With r²SCAN with half a core hole, we obtain for an O atom (neighbours Ga at 1.97 Å (which has 5 O), In at 2.13 Å (7 O), In at 2.17 Å (5 O), Zn at 2.40 Å (5 O)) in amorphous multicomponent oxide with In, Ga and Zn cations in a mole ratio of 2:1:2 (defect-free, quenched sample 5, 1 eV broadening, energy scale calibrated to ZnO's measured peak) (remark: not checked against measurements; a learned potential made the glass) an O K-edge XAS peak cross-section (1st of 2 peaks) of 1.10 Mb and a cross section at the 2nd of 2 maxima in the O K-edge NEXAFS of 1.36 Mb.
With r²SCAN with a full core hole, we obtain for an O atom (neighbours Ga at 1.85 Å (which has 4 O), In at 2.02 Å (5 O), In at 2.08 Å (5 O)) in low-density amorphous InGaZnO4 (5.24 g/cm³) (defect-free, quenched sample 6, 1 eV broadening, energy scale calibrated to ZnO's measured peak) (remark: not checked against measurements; a learned potential made the glass) an O K-edge XAS peak cross-section (1st of 3 peaks) of 0.74 Mb, a cross section at the 2nd of 3 maxima in the O K-edge NEXAFS of 0.80 Mb and a σ_abs at the 3rd of 3 O K-edge peaks of 1.01 Mb.
With r²SCAN with half a core hole, we obtain for an O atom (neighbours Ga at 1.85 Å (which has 4 O), Zn at 1.88 Å (4 O), In at 2.09 Å (5 O)) in amorphous multicomponent oxide with In, Ga and Zn cations in a mole ratio of 1:2:1 (defect-free, quenched sample 8, rearranged to a lower form, 1 eV broadening, energy scale calibrated to ZnO's measured peak) (remark: not checked against measurements; a learned potential made the glass) an O K-edge XAS peak cross-section (1st of 4 peaks) of 1.08 Mb, a cross section at the 2nd of 4 maxima in the O K-edge NEXAFS of 1.01 Mb, a σ_abs at the 3rd of 4 O K-edge peaks of 1.04 Mb and a peak absorption cross section σ_peak at the oxygen K edge (4th peak out of 4) of 0.45 Mb.
With r²SCAN with half a core hole, we obtain for an O atom (neighbours Zn at 1.85 Å (which has 3 O), Ga at 1.96 Å (5 O), Zn at 1.98 Å (4 O), Zn at 2.10 Å (4 O); 3.27 Å from the defect) at an O vacancy (charge 0; the missing O was bonded to 4 Zn; nearest metals Zn at 1.6 Å, Zn at 1.8 Å, Zn at 1.9 Å, Zn at 2.6 Å and Ga at 3.5 Å) in amorphous multicomponent oxide with In, Ga and Zn cations in a mole ratio of 1:3:6 (1 eV broadening, energy scale calibrated to ZnO's measured peak) (remark: not checked against measurements; a learned potential made the glass) an O K-edge XAS peak cross-section (1st of 3 peaks) of 0.86 Mb, a cross section at the 2nd of 3 maxima in the O K-edge NEXAFS of 1.00 Mb and a σ_abs at the 3rd of 3 O K-edge peaks of 0.71 Mb.
Calculations on an O atom (neighbours Ga at 1.82 Å (which has 4 O), In at 2.08 Å (5 O), In at 2.11 Å (4 O); 2.57 Å from the defect) at an O vacancy (charge 0; the missing O was bonded to 2 In and 1 Ga; nearest metals In at 1.3 Å, In at 1.9 Å, Ga at 2.6 Å, Zn at 3.1 Å and In at 3.9 Å) in amorphous multicomponent oxide with In, Ga and Zn cations in a mole ratio of 4:1:1 (1 eV broadening, energy scale calibrated to ZnO's measured peak) with r²SCAN with a full core hole (remark: not checked against measurements; a learned potential made the glass) yield an O K-edge XAS peak cross-section (1st of 4 peaks) of 0.75 Mb, a cross section at the 2nd of 4 maxima in the O K-edge NEXAFS of 0.92 Mb, a σ_abs at the 3rd of 4 O K-edge peaks of 0.92 Mb and a peak absorption cross section σ_peak at the oxygen K edge (4th peak out of 4) of 0.89 Mb.
With r²SCAN with half a core hole, we obtain for an O atom (neighbours In at 2.12 Å (which has 5 O), In at 2.15 Å (5 O), In at 2.18 Å (6 O), In at 2.36 Å (6 O)) in amorphous In-Ga-Zn oxide (In:Ga:Zn = 3:1:1) (defect-free, quenched sample 5, 1 eV broadening, energy scale calibrated to ZnO's measured peak) (remark: not checked against measurements; a learned potential made the glass) an O K-edge XAS peak cross-section (1st of 3 peaks) of 1.28 Mb, a cross section at the 2nd of 3 maxima in the O K-edge NEXAFS of 0.82 Mb and a σ_abs at the 3rd of 3 O K-edge peaks of 0.43 Mb.
Calculations on an O atom (neighbours Ga at 1.83 Å (which has 5 O), Ga at 1.96 Å (5 O), In at 2.26 Å (5 O)) in amorphous multicomponent oxide with In, Ga and Zn cations in a mole ratio of 2:3:1 (defect-free, quenched sample 1, rearranged to a lower form, 1 eV broadening, energy scale calibrated to ZnO's measured peak) with r²SCAN with half a core hole (remark: not checked against measurements; a learned potential made the glass) yield an O K-edge XAS peak cross-section (1st of 2 peaks) of 0.92 Mb and a cross section at the 2nd of 2 maxima in the O K-edge NEXAFS of 1.36 Mb.
Calculations on an O atom (neighbours Zn at 2.05 Å (which has 5 O), In at 2.07 Å (5 O), In at 2.20 Å (5 O), In at 2.38 Å (6 O); 3.78 Å from the defect) at an O vacancy (charge 0; the missing O was bonded to 3 In and 1 Zn; nearest metals Zn at 1.8 Å, In at 1.8 Å, In at 2.5 Å, In at 2.7 Å and Zn at 3.8 Å) in amorphous In-Zn mixed oxide with a molar In-to-Zn ratio of 2:1 (1 eV broadening, energy scale calibrated to ZnO's measured peak) with r²SCAN with a full core hole (remark: not checked against measurements; a learned potential made the glass) yield an O K-edge XAS peak cross-section (1st of 2 peaks) of 0.95 Mb and a cross section at the 2nd of 2 maxima in the O K-edge NEXAFS of 0.72 Mb.
With r²SCAN with half a core hole, we obtain for an O atom (neighbours In at 2.15 Å (which has 6 O), In at 2.15 Å (5 O), Zn at 2.19 Å (4 O), In at 2.20 Å (5 O)) in amorphous In-Zn mixed oxide with a molar In-to-Zn ratio of 1:1 (defect-free, quenched sample 6, 1 eV broadening, energy scale calibrated to ZnO's measured peak) (remark: not checked against measurements; a learned potential made the glass) an O K-edge XAS peak cross-section (1st of 4 peaks) of 0.75 Mb, a cross section at the 2nd of 4 maxima in the O K-edge NEXAFS of 0.80 Mb, a σ_abs at the 3rd of 4 O K-edge peaks of 1.07 Mb and a peak absorption cross section σ_peak at the oxygen K edge (4th peak out of 4) of 0.36 Mb.
Calculations on an O atom (of a hydroxyl; neighbours Zn at 2.05 Å (which has 4 O), Zn at 2.23 Å (4 O), In at 2.29 Å (6 O), Zn at 2.44 Å (5 O); H at 0.972 Å; 0.97 Å from the defect) at interstitial H (charge +1; as a hydroxyl; nearest metals Zn at 2.4 Å, Zn at 2.6 Å, Zn at 2.6 Å, In at 2.7 Å and Zn at 2.8 Å) in amorphous In-Zn mixed oxide with a molar In-to-Zn ratio of 1:2 (1 eV broadening, energy scale calibrated to ZnO's measured peak) with r²SCAN with half a core hole (remark: not checked against measurements; a learned potential made the glass) yield an absorption cross-section at the only O K-edge peak of 1.46 Mb.
Calculations on an O atom (neighbours Zn at 1.96 Å (which has 5 O), Zn at 1.98 Å (5 O), Ga at 2.00 Å (4 O), Zn at 2.02 Å (4 O)) in amorphous Ga-Zn mixed oxide with a molar Ga-to-Zn ratio of 2:1 (defect-free, quenched sample 2, 1 eV broadening, energy scale calibrated to ZnO's measured peak) with r²SCAN with a full core hole (remark: not checked against measurements; a learned potential made the glass) yield an O K-edge XAS peak cross-section (1st of 3 peaks) of 0.93 Mb, a cross section at the 2nd of 3 maxima in the O K-edge NEXAFS of 0.85 Mb and a σ_abs at the 3rd of 3 O K-edge peaks of 0.39 Mb.
Calculations on an O atom (of a hydroxyl; neighbours Zn at 1.93 Å (which has 5 O), In at 2.10 Å (6 O); H at 0.973 Å; 0.97 Å from the defect) at interstitial H (charge +1; as a hydroxyl; nearest metals Zn at 2.6 Å, Ga at 2.8 Å, In at 2.8 Å, In at 2.8 Å and Ga at 2.9 Å) in amorphous multicomponent oxide with In, Ga and Zn cations in a mole ratio of 2:1:3 (1 eV broadening, energy scale calibrated to ZnO's measured peak) with LAK with a full core hole on r²SCAN geometries (remark: not checked against measurements; a learned potential made the glass; includes a lasting rearrangement of the glass) yield an O K-edge XAS peak cross-section (1st of 2 peaks) of 1.33 Mb and a cross section at the 2nd of 2 maxima in the O K-edge NEXAFS of 0.52 Mb.
Calculations on an O atom (neighbours Ga at 1.83 Å (which has 4 O), Zn at 1.84 Å (4 O), Zn at 1.94 Å (5 O)) in amorphous Ga-Zn mixed oxide with a molar Ga-to-Zn ratio of 1:2 (defect-free, quenched sample 3, 1 eV broadening, energy scale calibrated to ZnO's measured peak) with r²SCAN with a full core hole (remark: not checked against measurements; a learned potential made the glass) yield an O K-edge XAS peak cross-section (1st of 2 peaks) of 1.04 Mb and a cross section at the 2nd of 2 maxima in the O K-edge NEXAFS of 0.58 Mb.
With LAK with a full core hole on r²SCAN geometries, we obtain for an O atom (neighbours Zn at 1.97 Å (which has 4 O), Zn at 2.00 Å (4 O), Zn at 2.03 Å (4 O), Zn at 2.15 Å (4 O); 2.53 Å from the defect) at an O vacancy (charge +2; the missing O was bonded to 4 Zn; nearest metals Zn at 2.2 Å, Zn at 2.4 Å, Zn at 2.5 Å, Zn at 2.8 Å and Zn at 3.5 Å) in amorphous In-Zn oxide (In:Zn = 1:3) (1 eV broadening, energy scale calibrated to ZnO's measured peak) (remark: not checked against measurements; a learned potential made the glass) an O K-edge XAS peak cross-section (1st of 4 peaks) of 0.78 Mb, a cross section at the 2nd of 4 maxima in the O K-edge NEXAFS of 1.10 Mb, a σ_abs at the 3rd of 4 O K-edge peaks of 0.56 Mb and a peak absorption cross section σ_peak at the oxygen K edge (4th peak out of 4) of 0.45 Mb.
With r²SCAN with half a core hole, we obtain for an O atom (neighbours Ga at 1.88 Å (which has 5 O), Ga at 1.89 Å (4 O), Ga at 1.95 Å (4 O); 2.91 Å from the defect) at an O vacancy (charge 0; the missing O was bonded to 3 Ga; nearest metals Ga at 2.1 Å, Ga at 2.1 Å, Ga at 2.3 Å, Ga at 3.0 Å and Ga at 3.2 Å) in Ga2O3 with an amorphous structure (1 eV broadening, energy scale calibrated to ZnO's measured peak) (remark: not checked against measurements; a learned potential made the glass) an O K-edge XAS peak cross-section (1st of 2 peaks) of 1.58 Mb and a cross section at the 2nd of 2 maxima in the O K-edge NEXAFS of 0.51 Mb.
Calculations on an O atom (neighbours In at 2.11 Å (which has 5 O), In at 2.16 Å (6 O), In at 2.31 Å (6 O), In at 2.36 Å (6 O)) in amorphous In-Zn mixed oxide with a molar In-to-Zn ratio of 5:1 (defect-free, quenched sample 3, 1 eV broadening, energy scale calibrated to ZnO's measured peak) with r²SCAN with a full core hole (remark: not checked against measurements; a learned potential made the glass) yield an O K-edge XAS peak cross-section (1st of 3 peaks) of 0.99 Mb, a cross section at the 2nd of 3 maxima in the O K-edge NEXAFS of 0.80 Mb and a σ_abs at the 3rd of 3 O K-edge peaks of 0.33 Mb.
With LAK with a full core hole on r²SCAN geometries, we obtain for an O atom (neighbours Ga at 1.81 Å (which has 4 O), Ga at 1.86 Å (4 O), Zn at 1.97 Å (4 O)) in amorphous In-Ga-Zn oxide (In:Ga:Zn = 1:3:2) (defect-free, quenched sample 6, 1 eV broadening, energy scale calibrated to ZnO's measured peak) (remark: not checked against measurements; a learned potential made the glass) an O K-edge XAS peak cross-section (1st of 2 peaks) of 1.02 Mb and a cross section at the 2nd of 2 maxima in the O K-edge NEXAFS of 1.01 Mb.
With r²SCAN with half a core hole, we obtain for an O atom (neighbours Zn at 1.96 Å (which has 4 O), Zn at 1.98 Å (5 O), In at 2.13 Å (5 O), Zn at 2.23 Å (4 O)) in amorphous In-Zn mixed oxide with a molar In-to-Zn ratio of 1:5 (defect-free, quenched sample 2, 1 eV broadening, energy scale calibrated to ZnO's measured peak) (remark: not checked against measurements; a learned potential made the glass) an O K-edge XAS peak cross-section (1st of 3 peaks) of 0.94 Mb, a cross section at the 2nd of 3 maxima in the O K-edge NEXAFS of 1.02 Mb and a σ_abs at the 3rd of 3 O K-edge peaks of 0.60 Mb.
Calculations on an O atom (neighbours Ga at 1.83 Å (which has 4 O), Zn at 2.00 Å (5 O), In at 2.38 Å (6 O), In at 2.38 Å (5 O); 2.33 Å from the defect) at an O vacancy (charge +2; the missing O was bonded to 1 In, 1 Ga and 2 Zn; nearest metals Ga at 2.3 Å, Zn at 2.3 Å, Zn at 2.5 Å, In at 2.6 Å and Zn at 3.1 Å) in amorphous In-Ga-Zn oxide (In:Ga:Zn = 3:2:1) (1 eV broadening, energy scale calibrated to ZnO's measured peak) with LAK with a full core hole on r²SCAN geometries (remark: not checked against measurements; a learned potential made the glass) yield an O K-edge XAS peak cross-section (1st of 3 peaks) of 1.15 Mb, a cross section at the 2nd of 3 maxima in the O K-edge NEXAFS of 0.63 Mb and a σ_abs at the 3rd of 3 O K-edge peaks of 0.39 Mb.
Calculations on an O atom (neighbours Ga at 1.89 Å (which has 5 O), Ga at 1.89 Å (5 O), In at 2.17 Å (6 O)) in amorphous In-Ga oxide (In:Ga = 1:1) (defect-free, quenched sample 8, 1 eV broadening, energy scale calibrated to ZnO's measured peak) with LAK with a full core hole on r²SCAN geometries (remark: not checked against measurements; a learned potential made the glass) yield an O K-edge XAS peak cross-section (1st of 3 peaks) of 1.12 Mb, a cross section at the 2nd of 3 maxima in the O K-edge NEXAFS of 0.63 Mb and a σ_abs at the 3rd of 3 O K-edge peaks of 0.80 Mb.
With LAK with a full core hole on r²SCAN geometries, we obtain for an O atom (neighbours Ga at 1.83 Å (which has 4 O), Zn at 1.97 Å (4 O), Zn at 2.07 Å (4 O), Zn at 2.31 Å (4 O)) in amorphous Ga-Zn oxide (Ga:Zn = 1:1) (defect-free, quenched sample 3, 1 eV broadening, energy scale calibrated to ZnO's measured peak) (remark: not checked against measurements; a learned potential made the glass) an O K-edge XAS peak cross-section (1st of 2 peaks) of 0.78 Mb and a cross section at the 2nd of 2 maxima in the O K-edge NEXAFS of 1.24 Mb.
With LAK with a full core hole on r²SCAN geometries, we obtain for an O atom (neighbours Zn at 1.95 Å (which has 4 O), Zn at 2.00 Å (4 O), Zn at 2.01 Å (4 O), Zn at 2.02 Å (4 O)) in amorphous Ga-Zn mixed oxide with a molar Ga-to-Zn ratio of 1:5 (defect-free, quenched sample 3, 1 eV broadening, energy scale calibrated to ZnO's measured peak) (remark: not checked against measurements; a learned potential made the glass) an O K-edge XAS peak cross-section (1st of 4 peaks) of 1.05 Mb, a cross section at the 2nd of 4 maxima in the O K-edge NEXAFS of 0.91 Mb, a σ_abs at the 3rd of 4 O K-edge peaks of 0.47 Mb and a peak absorption cross section σ_peak at the oxygen K edge (4th peak out of 4) of 0.46 Mb.
Calculations on an O atom (of a hydroxyl; neighbours In at 2.13 Å (which has 4 O), In at 2.39 Å (6 O), In at 2.57 Å (6 O); H at 0.968 Å; 0.97 Å from the defect) at interstitial H (charge +1; as a hydroxyl; nearest metals In at 2.6 Å, In at 2.8 Å, In at 2.8 Å, In at 3.0 Å and Ga at 3.1 Å) in amorphous multicomponent oxide with In, Ga and Zn cations in a mole ratio of 2:1:1 (1 eV broadening, energy scale calibrated to ZnO's measured peak) with LAK with a full core hole on r²SCAN geometries (remark: not checked against measurements; a learned potential made the glass) yield an O K-edge XAS peak cross-section (1st of 2 peaks) of 1.56 Mb and a cross section at the 2nd of 2 maxima in the O K-edge NEXAFS of 0.47 Mb.
With r²SCAN with a full core hole, we obtain for an O atom (neighbours Ga at 1.97 Å (which has 5 O), In at 2.17 Å (5 O), In at 2.32 Å (5 O), In at 2.33 Å (5 O)) in amorphous multicomponent oxide with In, Ga and Zn cations in a mole ratio of 2:2:1 (defect-free, quenched sample 6, 1 eV broadening, energy scale calibrated to ZnO's measured peak) (remark: not checked against measurements; a learned potential made the glass) an O K-edge XAS peak cross-section (1st of 3 peaks) of 1.12 Mb, a cross section at the 2nd of 3 maxima in the O K-edge NEXAFS of 0.79 Mb and a σ_abs at the 3rd of 3 O K-edge peaks of 0.81 Mb.
With LAK with a full core hole on r²SCAN geometries, we obtain for an O atom (neighbours Ga at 1.82 Å (which has 4 O), Zn at 2.00 Å (4 O), In at 2.12 Å (6 O)) in amorphous multicomponent oxide with In, Ga and Zn cations in a mole ratio of 1:4:1 (defect-free, quenched sample 6, 1 eV broadening, energy scale calibrated to ZnO's measured peak) (remark: not checked against measurements; a learned potential made the glass) an O K-edge XAS peak cross-section (1st of 3 peaks) of 0.87 Mb, a cross section at the 2nd of 3 maxima in the O K-edge NEXAFS of 0.85 Mb and a σ_abs at the 3rd of 3 O K-edge peaks of 0.43 Mb.
With LAK with a full core hole on r²SCAN geometries, we obtain for an O atom (neighbours Ga at 1.85 Å (which has 4 O), Ga at 1.90 Å (5 O), In at 2.11 Å (5 O); 2.6 Å from the defect) at an O vacancy (charge +2; the missing O was bonded to 3 Ga; nearest metals Ga at 1.8 Å, Ga at 2.1 Å, Ga at 2.8 Å, In at 3.1 Å and Ga at 3.5 Å) in amorphous In-Ga mixed oxide with a molar In-to-Ga ratio of 1:2 (1 eV broadening, energy scale calibrated to ZnO's measured peak) (remark: not checked against measurements; a learned potential made the glass) an O K-edge XAS peak cross-section (1st of 2 peaks) of 1.45 Mb and a cross section at the 2nd of 2 maxima in the O K-edge NEXAFS of 0.66 Mb.
Calculations on an O atom (neighbours Ga at 1.83 Å (which has 4 O), Ga at 1.95 Å (5 O), In at 2.07 Å (4 O); 2.74 Å from the defect) at an O vacancy (charge +2; the missing O was bonded to 1 In and 2 Ga; nearest metals Ga at 2.2 Å, Ga at 2.4 Å, Ga at 2.8 Å, Ga at 2.8 Å and In at 2.9 Å) in amorphous In-Ga mixed oxide with a molar In-to-Ga ratio of 1:5 (1 eV broadening, energy scale calibrated to ZnO's measured peak) with r²SCAN with a full core hole (remark: not checked against measurements; a learned potential made the glass) yield an O K-edge XAS peak cross-section (1st of 5 peaks) of 1.02 Mb, a cross section at the 2nd of 5 maxima in the O K-edge NEXAFS of 1.01 Mb, a σ_abs at the 3rd of 5 O K-edge peaks of 0.73 Mb, a peak absorption cross section σ_peak at the oxygen K edge (4th peak out of 5) of 0.40 Mb and a peak absorption cross section σ_peak at the oxygen K edge (5th peak out of 5) of 0.47 Mb.
Calculations on an O atom (neighbours Zn at 1.96 Å (which has 4 O), Zn at 2.02 Å (4 O), Zn at 2.08 Å (3 O), In at 2.26 Å (6 O); 2.35 Å from the defect) at an O vacancy (charge 0; the missing O was bonded to 4 Zn; nearest metals Zn at 1.6 Å, Zn at 1.6 Å, Zn at 1.7 Å, Zn at 2.1 Å and Ga at 3.5 Å) in amorphous multicomponent oxide with In, Ga and Zn cations in a mole ratio of 5:1:6 (1 eV broadening, energy scale calibrated to ZnO's measured peak) with r²SCAN with half a core hole (remark: not checked against measurements; a learned potential made the glass) yield an O K-edge XAS peak cross-section (1st of 2 peaks) of 1.45 Mb and a cross section at the 2nd of 2 maxima in the O K-edge NEXAFS of 0.58 Mb.